DFT results

Sr3CdPtO6 in R-3c, no. 167, on the lattice of Sr3MgPtO6 by DFT (PBE) -> hole effective mass mh* harmonically averaged over directions 1.744 m0
GeSi2O6 in C222, no. 21, +0.75% biaxial strain in the (001) plane by HSE06@PBE -> theoretical smallest valence-to-conduction band gap at the same k-point 6.458 eV
WSTe in P-6m2, no. 187, +3% uniaxial strain along [1-100], other dimensions held by DFT (r2SCAN) -> theoretical VBM–CBM gap 0.0 eV
W2AuAl5 in P4/mmm, +1.5% biaxial strain in the (001) plane, other dimensions held by DFT (PBE) (remark: doubtful) -> electronic density of states near the Fermi level (within about 0.2 eV) 0.204 states/eV per atom
SrCaFe2Bi4 in P4mm, no. 99 by DFT (PBE) (remark: not the ground state; doubtful) -> c-axis lattice parameter 10.87 Å, Fe-site bond length averaged over the 4 nearest neighbours 2.762 Å
LiTiRh2 in Fm-3m by DFT (PBE) -> electronic density of states near the Fermi level (within about 0.2 eV) 0.544 states/eV per atom, average electron speed at the Fermi level 4.925 10⁵ m/s
Sb2Se8I in I422, no. 97 by PET-MAD-S 1.6 (machine-learned potential) (remark: without LO-TO splitting) -> highest Γ-point phonon frequency 195 cm^-1
WMoS4, two-dimensional (2D) nanosheet, -1% biaxial strain in its plane by PBE0@PBE -> theoretical smallest valence-to-conduction band gap at the same k-point 3.124 eV